DFT results

wurtzite AlN with In on 16.7% of the cation sites ((0001) film at -1% biaxial strain, one quasi-random Al40In8N48 cell) was studied in r2SCAN+rVV10, where its density equals 4.216 g cm⁻³, its effective polar phonon frequency perpendicular to c equals 646 1/cm and its ω_eff,∥ of the polar phonons (∥ c) equals 596 1/cm. Within scalar-relativistic CCSD(T), a free pair of neutral helium and yttrium atoms (lowest electronic state found, classical scattering by the repulsive part of the potential, by centre-of-mass energy) (remark: not checked against measurements) is found to have a cross section for momentum transfer at an energy of 100 eV of 1.68 Å², a cross section for momentum transfer at an energy of 300 eV of 0.815 Å², a cross section for momentum transfer at an energy of 1000 eV of 0.307 Å² and a cross section for momentum transfer at an energy of 3000 eV of 0.105 Å². Within r2SCAN-D4//ωB97X-D3(BJ), gaseous Rh(NMe2)2 (name: bis(dimethylamido)rhodium) (remark: not checked against measurements; a ground state's spin is unsure) is found to have an IP_ad of 6.48 eV, an adiabatic electron affinity of 1.00 eV and an anion vertical electron detachment energy (VEDE) of 1.00 eV. wurtzite AlN with 6.25% Ca on the cation sublattice compensated by V_N on 2.08% of N sites (stress-free, one quasi-random Al45Ca3N47 cell, single domain) was studied in DFT (PBEsol) (remark: not checked against measurements), where its elastic stiffness coefficient c11 (Voigt notation) equals 316 GPa, its elastic stiffness coefficient c12 (Voigt notation) equals 118 GPa, its elastic stiffness coefficient c13 (Voigt notation) equals 88 GPa, its elastic stiffness coefficient c33 (Voigt notation) equals 261 GPa and its elastic stiffness coefficient c44 (Voigt notation) equals 95 GPa.